Simulation summary

Calculations on the gas-phase protolysis Pt(CH2CHCH2)2 + CH3SH → Pt(CH2CHCH2)(CH3S) + CH3CHCH2 with ωB97X-D3(BJ) yield a Pt-S distance (new bond in the first product) of 2.21 Å, a Pt-S Mayer bond order (new bond in the first product) of 1.20, a Hirshfeld charge on the Pt in the first product of 0.18 e, a H-C distance (new bond in the second product) of 1.10 Å and a H-C Mayer bond order (new bond in the second product) of 0.96.